Simulation summary

crystal; space group; theory; result
NaAlSiSe4; I222; r²SCAN; electronic permittivity 4.74
orthorhombic CaNH; Pnma; r²SCAN; "electronic permittivity 4.34; lowest optical vibration at Γ 138 cm⁻¹; highest vibration at Γ, with the longitudinal shift 3358 cm⁻¹; mean frequency of the polar vibrations 194 cm⁻¹"
KNaAl2S4; I-4; r²SCAN; electronic permittivity 3.81
BaTiN2; P4/nmm; r²SCAN; electronic permittivity 7.67
RbScAs2O7; P21/c; r²SCAN; "electronic permittivity 2.85; lowest optical vibration at Γ -8 cm⁻¹; highest vibration at Γ, with the longitudinal shift 1012 cm⁻¹"
monoclinic Na2CaB2O5; C2; r²SCAN; "electronic permittivity 2.52; lowest optical vibration at Γ 97 cm⁻¹; highest vibration at Γ, with the longitudinal shift 1463 cm⁻¹"
tetragonal LuIn6P7S28; I-4; r²SCAN; electronic permittivity 5.26
trigonal Tl2PdAs2Se6; P-3; r²SCAN; electronic permittivity 17.30
chalcopyrite LiAlTe2; -; r²SCAN; electronic permittivity 5.60
hexagonal CsV3O6(TeO3)2; P63; r²SCAN; "electronic permittivity 4.58; lowest optical vibration 51 cm⁻¹; highest vibration at Γ, with the longitudinal shift 965 cm⁻¹; largest principal refractive index 2.20; largest principal Born charge of V 7.57 e"
orthorhombic Nd3GaO6; Cmc21; r²SCAN; "electronic permittivity 4.00; lowest optical vibration at Γ 70 cm⁻¹; highest vibration at Γ, with the longitudinal shift 658 cm⁻¹; mean frequency of the polar vibrations 222 cm⁻¹"
Cs3Ta3O6(BO3)2; P31m; r²SCAN; "electronic permittivity 4.10; lowest optical vibration at Γ 81 cm⁻¹; highest vibration at Γ, with the longitudinal shift 1305 cm⁻¹; mean frequency of the polar vibrations 207 cm⁻¹"
rhombohedral CsK2Au3Sb2; R-3m; r²SCAN; electronic permittivity 8.92
monoclinic SiAs; C2/m; r²SCAN; electronic permittivity 9.47
NaMgBO3; C2/c; r²SCAN; electronic permittivity 2.61
LuMgF5; P212121; r²SCAN; "electronic permittivity 2.35; lowest optical vibration at Γ 53 cm⁻¹; highest vibration at Γ, with the longitudinal shift 598 cm⁻¹"
skippenite (Bi2TeSe2); -; r²SCAN; electronic permittivity 18.81
hexagonal SrBe3O4; P-62c; r²SCAN; electronic permittivity 2.98
orthorhombic Li2BiInS4; Imma; r²SCAN; "electronic permittivity 7.38; lowest optical vibration 50 cm⁻¹; highest vibration at Γ, with the longitudinal shift 329 cm⁻¹; largest principal refractive index 2.78; mean Born charge of In 3.51 e"
orthorhombic Dy3GaO6; Cmc21; r²SCAN; "electronic permittivity 3.88; lowest optical vibration at Γ 75 cm⁻¹; highest vibration at Γ, with the longitudinal shift 687 cm⁻¹; mean frequency of the polar vibrations 241 cm⁻¹"
chalcopyrite ZnGeAs2; -; r²SCAN; electronic permittivity 13.32
Rb2Te9; C2; r²SCAN; electronic permittivity 16.99
LiPb2InS4; C2/m; r²SCAN; electronic permittivity 9.04
cubic LaRhSe; F-43m; r²SCAN; electronic permittivity 14.02
monoclinic Nd2Ti3O9; C2/m; GGA-PBEsol; "electronic permittivity 6.09; lowest optical vibration at Γ 55 cm⁻¹; highest vibration at Γ, with the longitudinal shift 1012 cm⁻¹; mean frequency of the polar vibrations 155 cm⁻¹"
orthorhombic LiZrNSe; Pmmn; r²SCAN; electronic permittivity 6.93
monoclinic LiCdInO3; C2/m; r²SCAN; "electronic permittivity 4.36; lowest optical vibration 35 cm⁻¹; highest vibration at Γ, with the longitudinal shift 572 cm⁻¹; frequency of Li in step with its own copies 264 cm⁻¹"
tetragonal CaSnTe2; P4/nmm; r²SCAN; electronic permittivity 20.57
BAsO3; P21; r²SCAN; "electronic permittivity 2.79; lowest optical vibration at Γ 79 cm⁻¹; highest vibration at Γ, with the longitudinal shift 1493 cm⁻¹"
trigonal ordered Na1.5Li0.5TiO3; P3112; HSE; "electronic permittivity 3.71; lowest optical vibration at Γ 72 cm⁻¹; highest vibration at Γ, with the longitudinal shift 733 cm⁻¹"
hexagonal LiCaAs; P63/mmc; r²SCAN; electronic permittivity 8.08
tetragonal CuGaCl4; P-42c; r²SCAN; "electronic permittivity 3.17; lowest optical vibration 51 cm⁻¹; highest vibration at Γ, with the longitudinal shift 384 cm⁻¹; frequency of Cu in step with its own copies 108 cm⁻¹"